| Formula | Space group | System | Theory | Remark | Result |
|---|---|---|---|---|---|
| tetragonal RaSr2F6 | I4/mmm | - | DFT (PBEsol) | - | bulk modulus B 66 GPa |
| tetragonal Zr3Fe | P4/mmm | (110) face, 9.0 Å thick | r2SCAN meta-GGA | doubtful | vacuum work function 3.87 eV |
| orthorhombic Hf3Pt2PdZnIn2 | Amm2 | (010) face, 19.3 Å thick | vdW-DF-cx | doubtful: it includes the strain energy of another functional's geometry | surface energy 2.04 J m-2 |
| orthorhombic La2Ir4Sn3Sb | C222 | Gd_La center, 1 out of 6 | BEEF-vdW | - | D(E) averaged from about 0.4 eV below to about 0.4 eV above EF 0.624 states/eV per atom; spin polarization P close to the Fermi level -18.87 %; total magnetic moment per cell 7.016 Bohr magnetons; maximum site-projected spin moment 6.724 Bohr magnetons |